Simulation summary

* Hf4P3N2 (space group #194): DFT (r2SCAN) volumetric mass density 9.50 g/cm^3, energy above the lowest-energy combination of other phases 20 meV per atom, cohesive energy per atom 6.58 eV/atom, Fermi-level density of states 0.26 per eV per atom
* terbium nickel bromide (Tb6NiBr10) (space group #2): hybrid DFT (HSE06) (remark: 4f levels left out) theoretical E_g^dir 0.89 eV, theoretical energy gap including spin-orbit interaction 0.79 eV
* Hf-Ga-Al compound Hf2GaAl (space group #123): DFT (r2SCAN) signed spin polarisation of the current (majority +, minority −) 0.00 %, lowest plasma frequency ω_p along any direction 5.13 eV, largest plasma energy ħω_p along any direction 6.06 eV, ρ × λ 9.6 10⁻¹⁶ Ω m², resistivity times electron mean free path along the axis where the product is smallest 8.7 10⁻¹⁶ Ω m², ρ × λ (worst-case axis) 11.8 10⁻¹⁶ Ω m²
* titanium(IV) fluoride (space group #1), (11-1) surface: r²SCAN+U+rVV10 surface energy γ 0.34 J m-2
* NbSbO5 (space group #9): DFT-PBEsol heat of formation -2.02 eV/atom
* Ti-Cu compound TiCu3 (space group #194), (0001) surface: the study of adsorption in HSE06 (starting from r²SCAN's structures) (remark: on one of two sides that nearly tie) HSE06 adsorption energy of H -0.13 eV, HSE06 adsorption energy of H relative to that of OH 0.09 eV
* lanthanum yttrium oxide (LaYO2) (space group #62): DFT-PBEsol bulk modulus 86 GPa
* Lu2PtGe (space group P21/m): DFT (r2SCAN) atomic volume 21.3 Å³/atom
* CaSn2Te3 (space group P-3m1): DFT (r2SCAN) heat of formation -0.78 eV/atom
* CsAg2PSe3S (space group #40): DFT (r2SCAN) volumetric mass density 4.38 g/cm^3, cohesive energy per atom 3.02 eV/atom
* CaCu5RuV6O23 (space group #4): r²SCAN+U+rVV10 heat of formation -1.76 eV/atom
* Hf2GeSb (space group Cmcm): DFT (r2SCAN) bulk modulus 103 GPa
* indium aluminum phosphide (InAlP2) (space group #31), face: (1 1 0): a search for surface states (r²SCAN) theoretical combined extension of occupied and unoccupied surface states into the gap 0.18 eV, theoretical band gap narrowing due to occupied surface states 0.00 eV, theoretical extent of unoccupied surface states into the band gap 0.18 eV
* Nd2Sc13Hf15N30 (space group C2/m): DFT (r2SCAN) heat of formation -2.04 eV/atom
* magnesium zinc oxide (MgZnO2) (space group #141), put: donor, on: cation, density: saturated, kelvin: 300, level: hse06-edges: py-sc-fermi, on r²SCAN's energies with HSE06's band edges log10 of the free electron concentration in cm⁻³ at 300 K 14.4, log₁₀ N_D (dissolved donors, cm⁻³) 18.3, depth of the electron chemical potential below the bottom of the conduction band at 300 K 0.25 eV
* bismuth zinc oxide (Bi2ZnO5) (space group #61): DFT (r2SCAN) heat of formation -1.20 eV/atom